compound & space group & functional & largest atomic moment [μB] \\
\hline
potassium copper nickel fluoride KCuNiF₆ & R3̄m, #166 & r²SCAN+U & 1.58 \\